compound; case; method; remark; result
surface reaction BH2Br_ads → BH2_ads + Br_ads on single-crystal Mo(321); -; RPBE//rev-vdW-DF2; -; "transition-state energy relative to the adsorbed reactant 0.00 eV; transition-state level on the energy profile, with the gas-phase reactant as zero -2.01 eV"
cubic strontium titanate; Co(i) center; r²SCAN with HSE06 band edges; "a lower state may be missing; less sure for a partly filled d or f shell; the host's gap is unsure"; "charge-state transition level (3+/4+) referenced to the VBM 0.87 eV; charge-state transition level (3+/4+) under the CBM 2.46 eV; charge-state transition level (2+/3+) referenced to the VBM 1.44 eV; charge-state transition level (2+/3+) under the CBM 1.89 eV; charge-state transition level (1+/2+) referenced to the VBM 2.66 eV; charge-state transition level (1+/2+) under the CBM 0.67 eV"